Computed values

RPBE predicts that a (112)-oriented surface of manganese platinum germanide (MnPt5Ge) (space group P4/mmm, tetragonal) (slab: large) has an adsorption energy of OH by RPBE of 0.48 eV, an adsorption energy of OOH by RPBE of 3.81 eV and an adsorption energy of OH less that of OOH by RPBE of -3.338 eV.
RPBE predicts that a (010)-oriented surface of Ca3Ir intermetallic (space group Pnma, orthorhombic) has an adsorption energy of OH by RPBE of -1.97 eV, an adsorption energy of OOH by RPBE of 1.90 eV and an adsorption energy of OH less that of OOH by RPBE of -3.874 eV.
RPBE gives ZrHg3 intermetallic (space group Pm-3m, cubic) (remark: −1.46 eV on another face) an adsorption energy of OH by RPBE of -1.17 eV.
RPBE gives the (101) surface of PrPd2Cu3 (space group Imm2) an adsorption energy of OH by RPBE of -0.51 eV.
RPBE gives a (100)-oriented surface of Cs12Au6Sn intermetallic (space group Im-3, cubic) (remark: relaxed again to an a axis 7% longer than its try's) an adsorption energy of OH by RPBE of -1.15 eV.
RPBE gives a (0001)-oriented surface of barium tantalum vanadium oxide (BaTa2V2O11) (space group R-3m, rhombohedral) an adsorption energy of OH by RPBE of 2.22 eV.
RPBE predicts that the (0001) surface of MgAg3Au2 (space group R32) has an adsorption energy of OH by RPBE of 0.22 eV, an adsorption energy of OOH by RPBE of 3.59 eV and an adsorption energy of OH less that of OOH by RPBE of -3.373 eV.
RPBE gives the (110) surface of Heusler MgNi2In (space group Fm-3m) an adsorption energy of OH by RPBE of -0.47 eV, an adsorption energy of Cl by RPBE of -1.27 eV and an adsorption energy of Cl less that of OH by RPBE of -0.805 eV.